First-principles data

monoclinic Fe8Co2Cu (space group C2/m), (11-1) slab / DFT-r2SCAN / γ_surf 2.66 J/m2
Ru4Ir5 (space group R-3m), (0001) surface / DFT-r2SCAN / γ_surf 2.40 J/m2
hexagonal Hf2Fe3Si (space group P6_3/mmc), (0001) slab / r2SCAN+rVV10 / γ_surf 2.91 J/m2
tetragonal LaNiGe3 (space group I4mm), (100) slab, treated as non-magnetic / DFT-r2SCAN / γ_surf 0.92 J/m2
orthorhombic Ca2Ge, (100) slab / DFT-r2SCAN / γ_surf 0.74 J/m2
SrCa2(CO3)3 (space group P31c), (10-10) surface / DFT-r2SCAN / γ_surf 0.75 J/m2
trigonal TaMn3 (space group P3m1), (11-22) slab / DFT-r2SCAN / γ_surf 2.29 J/m2
tetragonal La2InGe2 (space group P4/mbm), (210) slab / DFT-r2SCAN / γ_surf 0.82 J/m2
palmierite-type Ba3Nb2O8 (space group R-3m), (11-23) slab / r2SCAN+rVV10 / γ_surf 0.78 J/m2
tetragonal Sr2IrN2 (space group I4/mmm), (211) slab / DFT-r2SCAN / γ_surf 0.76 J/m2
Y2FeCo2 (space group Cmce), (021) surface / DFT-r2SCAN / γ_surf 1.41 J/m2
monoclinic KBiP2S6 (space group P2_1), (10-2) slab / r2SCAN+rVV10 / γ_surf 0.32 J/m2
tetragonal TiCu2P (space group I4_1/amd), (112) slab / DFT-r2SCAN / γ_surf 1.48 J/m2
hollandite-type MnO2, (210) slab / r2SCAN+U / γ_surf 1.10 J/m2
triclinic Li3MoO4 (space group P-1), (011) slab / DFT-r2SCAN / γ_surf 0.95 J/m2
trigonal Hf2CoCuSn2 (space group P3m1), (10-13) slab, treated as non-magnetic / DFT-r2SCAN / γ_surf 1.79 J/m2